Simulation summary

O66.67Si33.33 glass, point defect Ag_Si / HSE06 (remark: this method missed its lab check; a learned potential made the glass; HSE06 spreads holes too much in silica) / standard deviation over sites of the vertical level above valence band (charge 0 to -1): 0.56 eV
Hf18.18N18.18O45.45Si18.18 glass, point defect Se_O / HSE06 (remark: this method missed its lab check in oxides; a learned potential made the glass; only 3 of 6 sites gave a value) / standard deviation over sites of the vertical level above valence band (charge -1 to 0): 0.40 eV
Hf33.33O66.67 glass, point defect Co_Hf / HSE06 (remark: this method missed its lab check; a learned potential made the glass) / standard deviation over sites of the vertical level above valence band (charge -1 to -2): 0.48 eV / standard deviation over sites of the vertical level above valence band (charge -2 to -1): 0.44 eV / standard deviation over sites of the vertical level above valence band (charge -3 to -2): 0.25 eV
Al42.86N14.29O42.86 glass, point defect Cu_i / HSE06 (remark: this method missed its lab check in oxides; a learned potential made the glass) / standard deviation over sites of the vertical level above valence band (charge +2 to +1): 0.28 eV / standard deviation over sites of the vertical level above valence band (charge 0 to +1): 0.61 eV / standard deviation over sites of the vertical level above valence band (charge 0 to -1): 0.36 eV / standard deviation over sites of the vertical level above valence band (charge -1 to 0): 0.50 eV